Ti4RhAg in P4/mmm, No. 123, (110) surface, d_slab = 4.2 Å by r2SCAN+rVV10 => density of states within about 0.2 eV of the Fermi energy 1.543 states/eV per atom
AlBi2Se4 in Pbam, No. 55 by MACE-MPA-0 (machine-learned potential) => ΘD (elastic) 164.1 K
Si6CGe5 in Pm, No. 6, neutral vacant Si site (site 2 of 6), 24-atom supercell by r2SCAN+SOC => density of states within about 0.4 eV of the Fermi energy 0.165 states/eV per atom
Be2Zr in P6/mmm, No. 191, (10-11) surface, d_slab = 9.2 Å by DFT-LDA (remark: doubtful: the cells may differ in a second way, such as a distortion that only some of them made, so their differences needn't come from the stated change) => work function 3.81 eV
Li6TaBiO8 in Fmm2 by AM05 => CBM effective mass 1.01 m_0
NaHf2N3 in P-3m1, Ag substituting for Na, 1 in 4 by HSE06 hybrid DFT (remark: doubtful: it includes the strain energy of another functional's geometry) => substitution energy 2.19 eV
Ca2Ir3Si in R-3m, No. 166, neutral Ir-on-Si antisite defect, 24-atom supercell by r2SCAN meta-GGA => mean outward displacement of first-shell atoms from the defect site 0.083 Å, maximum atomic displacement in the host lattice 0.102 Å
Y4Ag3Zn in P4/mmm, Au substituting for Zn, 1 in 4 by optB88-vdW => density of states within about 0.4 eV of the Fermi energy 0.883 states/eV per atom